HSE06-D3(BJ)//r²SCAN+rVV10 gives the reaction Hf(CO)* + CO(g) → Hf(CO)2* at a top Hf atom (originally bonded to 6 F) on HfF$_{4}$ (amorphous) (1.39 nm² cell) (remark: not checked against measurements; a state may be metastable; one site of one small amorphous model) a ΔE of ligand uptake of 0.02 eV.

RPBE//r²SCAN+rVV10 gives the reaction Hf(Me2amd)2* + F* + H(Me2amd)(g) → Hf(Me2amd)3* + HF(g) (Me2amd = N,N'-dimethylacetamidinate) at a top Hf atom (originally bonded to already come out onto the surface, 6.3 Å from its site, and has 6 F) on fluorine-terminated m-HfO$_{2}$(-111) with a F surface density of 18.3 nm⁻² (in a rebuilt form of the surface, 1.31 nm² cell) (remark: not checked against measurements; includes a rearrangement of the surface; the surface has many rebuilt forms, and lower ones may exist; the surface is metastable, as it has a lower form) a ΔE of ligand uptake of 2.11 eV.